compound; symmetry; case; theory; remark; electron work function [eV]
Cu₅Sb(010) surface; C2/m; film 5.6 angstroms in thickness; DFT-LDA; -; 4.67
Sc₂Pt₅Zn(100) surface; Pbam; film 11.1 angstroms in thickness; WC; -; 3.81
Ti₄CuGa₅(110) surface; P4/m; film 13.1 angstroms in thickness; optB88-vdW; -; 3.69
BaIrPtGa₂(100) surface; P4/nmm; film 10.9 angstroms in thickness; DFT-LDA; -; 3.72
Ta₄WCr(110) surface; P4/mmm; film 6.7 angstroms in thickness; hybrid DFT (HSE06); -; 4.85
Ru₅Ir(10-10) surface; P-62m; film 8.1 angstroms in thickness; DFT (r2SCAN); -; 4.37
ZrAuCu; -; film, in (100) orientation,, approximately 8 Å thick, with Ti on the outermost Au sites; WC; -; 3.08
Hf₂ZrTaSe₈; Pm; nanosheet, number of layers: 2; rev-vdW-DF2; -; 5.26
Zr₂TiSe₃Te₃; Cm; nanosheet, 1L; r2SCAN+D3(BJ); -; 5.07
MoRh₂Al(110) surface; P4/mmm; film 6.0 angstroms in thickness; DFT (PBEsol); -; 4.72
MgHf2Ni4Al; P-3m1; (10-10) surface, 7.1 Å film; N12; -; 3.62
ordered Ba₀.₅Ca₁.₅Ge(110) surface; Pmc2₁; film 4.3 angstroms in thickness; rev-vdW-DF2; -; 2.48
Nb6CN2; P-31m; (10-10) surface, 9.2 Å film; DFT (r2SCAN); -; 3.54
Pd₄Au₃Sn₂(010) surface; C2/m; film 6.2 angstroms in thickness; DFT (PBEsol); -; 4.77
YbRu₂Si₂(100) surface; I4/mmm; film 8.3 angstroms in thickness; HSEsol; -; 4.42
tetragonal germanium phosphide(110) surface; -; film 10.0 angstroms in thickness; r2SCAN+D3(BJ); -; 4.31
Sr₂Pd₂In₃(001) surface; C2/m; film 7.0 angstroms in thickness; DFT (r2SCAN); -; 4.04
Y₅PtSe₄(100) surface; I4/mmm; film 4.0 angstroms in thickness; r2SCAN+D3(BJ); -; 3.14
YNi₂Ga; -; film, in (11-20) orientation,, roughly 12 angstroms thick, using the ordered phase's crystallographic axes, outermost gallium atoms replaced by aluminum; DFT (PBEsol); -; 4.21
VAu(100) surface; P2₁/m; film 5.5 angstroms in thickness; DFT (r2SCAN); -; 4.32
Nb₂Ni₃Si(10-10) surface; P6₃/mmc; film 4.2 angstroms in thickness; DFT (r2SCAN); -; 4.09
Ti2IrRh; Cmcm; (001) surface, 6.4 Å film; DFT (r2SCAN); -; 4.45
NbWS3Se; -; Bi substituting for Se in a sheet, 1 in 6; hybrid DFT (HSE06); doubtful; 6.01
W₇Co₆(10-11) surface; R-3m; film 4.1 angstroms in thickness; DFT (PBEsol); -; 4.68